- Li5CuS3 (Amm2): HSE06 hybrid DFT calculated Eg^dir 4.03 eV, calculated density 2.57 g/cc, decomposition energy (negative if stable) 53 meV/atom
- Rb2NiPtF6 (P4/mmm): r²SCAN+U calculated Eg^dir 1.76 eV
- Na2LiScSb2 (P-4m2): r2SCAN meta-GGA calculated Eg^dir 1.77 eV
- NiPO2F3 (Cc): r²SCAN+U+rVV10 calculated Eg^dir 4.33 eV
- Bi2ThO4F2 (I41/amd): HSE06 hybrid DFT calculated Eg^dir 3.50 eV
- HoAuSn (F-43m): HSE06 hybrid DFT (remark: 4f levels left out) calculated Eg^dir 1.50 eV
- half-Heusler LuNiSb: HSE06 hybrid DFT calculated Eg^dir 1.48 eV
- NaLi2PO4 (I-42m): HSE06 hybrid DFT calculated Eg^dir 8.07 eV, calculated density 2.64 g/cc, decomposition energy (negative if stable) 8 meV/atom [experimental value: NaLi2PO4 (nalipoite, Pnma): density 2.58 g/cm³ (single crystal)]